formula & space group & case & theory & result \\
\hline
Ga2AlAsSb2 & P3m1 & under uniaxial strain of +2.25% in the [0001] direction, other dimensions fixed & DFT-PBEsol & density of states within about 0.2 eV of the Fermi level 0.036 states/eV per atom; energy relative to the unstrained cell 4.700 meV/atom; uniaxial stress, positive in tension 2.457 GPa \\
Mn2N & P6_3/mmc & (0001)-plane biaxial strain: +3.6% & TPSS & density of states within about 0.2 eV of the Fermi level 0.817 states/eV per atom; energy relative to the unstrained cell 40.27 meV/atom; mean in-plane stress, positive in tension 19.89 GPa \\
Hf2GaN & R3m & - & DFT-PBEsol & density of states within about 0.2 eV of the Fermi level 0.335 states/eV per atom; mean Fermi velocity 5.246 10⁵ m/s; shear modulus (Hill average) 107.0 GPa; Young's modulus (Hill average) 264.4 GPa; elastic constant C11 312.1 GPa; elastic constant C12 88.17 GPa \\
IrNi2InB & P4/mmm & - & vdW-DF-C09 & density of states within about 0.2 eV of the Fermi level 0.526 states/eV per atom \\